{"compound": "WC-type MoN", "space_group": "P-6m2", "method": "GGA-PBE", "D(E) averaged from about 0.2 eV below to about 0.2 eV above E_F [states/eV per atom]": 0.560, "mean Fermi speed [10⁵ m/s]": 6.116}
{"compound": "Ni4SiGe3", "space_group": "Pm", "system": "+3.6% shear, axes [001] and [010]", "method": "r2SCAN+rVV10", "D(E) averaged from about 0.2 eV below to about 0.2 eV above E_F [states/eV per atom]": 0.280}
{"compound": "MnFeNi6", "space_group": "P4/mmm", "system": "+2.4% (110) biaxial strain", "method": "GGA-PBEsol", "D(E) averaged from about 0.2 eV below to about 0.2 eV above E_F [states/eV per atom]": 0.756, "spin polarization P close to the Fermi level [%]": -38.28, "largest single-site spin moment (m_max) [μ_B]": 3.276, "energy difference ΔE with respect to the unstrained lattice [meV per atom]": 15.88, "mean in-plane normal stress in the tension-positive convention [GPa]": 9.572}
{"compound": "AuAlI4", "space_group": "R-3m", "method": "r2SCAN+D3(BJ)", "D(E) averaged from about 0.2 eV below to about 0.2 eV above E_F [states/eV per atom]": 0.874}
{"compound": "B2 TiRu", "space_group": "Pm-3m", "method": "GGA-PBE", "D(E) averaged from about 0.2 eV below to about 0.2 eV above E_F [states/eV per atom]": 0.255, "mean Fermi speed [10⁵ m/s]": 7.320}
{"compound": "TaNb2CN2", "space_group": "P-6m2", "method": "PW91", "D(E) averaged from about 0.2 eV below to about 0.2 eV above E_F [states/eV per atom]": 0.395}
{"compound": "MnFeCoNi", "space_group": "Amm2", "method": "GGA-PBE", "remark": "doubtful", "D(E) averaged from about 0.2 eV below to about 0.2 eV above E_F [states/eV per atom]": 0.938}
{"compound": "MnCoAlSi", "space_group": "F-43m", "method": "r²SCAN", "remark": "doubtful", "D(E) averaged from about 0.2 eV below to about 0.2 eV above E_F [states/eV per atom]": 0.616}